Within DFT-LDA, KLaTi2O6 (P4/mmm, #123) (+3% biaxial strain in the (100) plane) (remark: doubtful) is found to have a hole effective mass mh* harmonically averaged over directions of 1.157 m0.
Mg2ZrO4 (Imma, #74) (+3% uniaxial strain along [010], other dimensions held) was studied in GGA-PBE (remark: doubtful), where its hole effective mass mh* harmonically averaged over directions equals 1.642 m0.
Within GGA-PBE, a freestanding sheet of BiCl3 (on the lattice of YCl3) (remark: doubtful) is found to have a hole effective mass mh* harmonically averaged over directions of 4.711 m0.
GaB2AsSb2 (Imm2, #44) was studied in WC, where its hole effective mass mh* harmonically averaged over directions equals 0.163 m0.
Within AM05, a sheet of NaSbBr4 (on the lattice of AgSbBr4) (remark: doubtful) is found to have a hole effective mass mh* harmonically averaged over directions of 2.194 m0.
α-GeSe (Pnma, #62) was studied in rSCAN, where its hole effective mass mh* harmonically averaged over directions equals 0.315 m0.
Within optB86b-vdW, TiSiO4 (P2_1, #4) (remark: doubtful) is found to have a hole effective mass mh* harmonically averaged over directions of 1.716 m0.
Within GGA-PBEsol, TiSiC2 (P3m1, #156) (+2% biaxial strain in the (0001) plane, other dimensions held) (remark: doubtful) is found to have a hole effective mass mh* harmonically averaged over directions of 0.678 m0.
KScZr2O6 (Pmm2, #25) was studied in GGA-PBEsol (remark: doubtful), where its hole effective mass mh* harmonically averaged over directions equals 2.240 m0.
Within RPBE, TiSi5N8 (I-4, #82) (remark: doubtful) is found to have a hole effective mass mh* harmonically averaged over directions of 1.661 m0.
A freestanding sheet of ZnSn2O3 was studied in DFT-LDA, where its hole effective mass mh* harmonically averaged over directions equals 3.889 m0.
Within r2SCAN meta-GGA, ordered In0.2Al0.8P0.5Sb0.5 (Cm, #8) (+3% uniaxial strain along [010]) is found to have a hole effective mass mh* harmonically averaged over directions of 0.351 m0, an E_strained − E_unstrained of 6.767 meV per atom and a uniaxial stress σ (positive in tension) of 2.785 GPa.
ordered W0.5Mo0.5O3 (P2_1/m, #11) was studied in rev-vdW-DF2, where its hole effective mass mh* harmonically averaged over directions equals 1.727 m0.
SbSI (Pnma, #62) was studied in DFT-LDA, where its hole effective mass mh* harmonically averaged over directions equals 0.565 m0.
Within vdW-DF-cx, ordered Mg0.375Cd0.375Zn0.25S (C2/m, #12) (at 1.5 GPa) is found to have a hole effective mass mh* harmonically averaged over directions of 0.532 m0.
ordered Ga0.5Al1.5BAs3 (Cm, #8) was studied in DFT-LDA, where its hole effective mass mh* harmonically averaged over directions equals 0.191 m0.
ordered CdS0.8Se0.2 (R3m, #160) (-0.8% biaxial strain in the (10-10) plane) was studied in PBE+D3, where its hole effective mass mh* harmonically averaged over directions equals 0.321 m0.
hexagonal CrSi2 (+2.4% uniaxial strain along [0001]) was studied in r2SCAN meta-GGA, where its hole effective mass mh* harmonically averaged over directions equals 1.219 m0, its E_strained − E_unstrained equals 7.914 meV per atom and its uniaxial stress σ (positive in tension) equals 8.865 GPa. As measured, unstrained CrSi2 (C40, P6222) has a hole mass of 5 m_e (density-of-states, approximate).
Within GGA-PBE, Sc3AlN4 (R-3m) (remark: doubtful: the gap is so narrow that the bands may be inverted) is found to have a hole effective mass mh* harmonically averaged over directions of 0.408 m0.
Within rev-vdW-DF2, AlB3N4 (Imm2, #44) (at 3 GPa) (remark: doubtful) is found to have a hole effective mass mh* harmonically averaged over directions of 1.128 m0.
Within GGA-PBE, ordered Ga0.4Al0.6P0.4As0.6 (Imm2, #44) (-2% biaxial strain in the (100) plane) is found to have a hole effective mass mh* harmonically averaged over directions of 0.232 m0, an E_strained − E_unstrained of 8.883 meV per atom and an average in-plane stress (tensile positive) of -3.162 GPa.
ordered Zr0.5Hf0.5S1.5Se0.5 (P3m1, #156) was studied in PBE+D3(BJ), where its hole effective mass mh* harmonically averaged over directions equals 0.298 m0.
Within GGA-PBEsol, Si2COS (Cc, #9) (-2.4% uniaxial strain along [010]) is found to have a hole effective mass mh* harmonically averaged over directions of 1.263 m0, an E_strained − E_unstrained of 2.451 meV per atom and a uniaxial stress σ (positive in tension) of -1.954 GPa.
Ge2As2Te5 (P-3m1) (at 1 GPa) was studied in rev-vdW-DF2 (remark: doubtful: the gap is so narrow that the bands may be inverted), where its hole effective mass mh* harmonically averaged over directions equals 0.041 m0.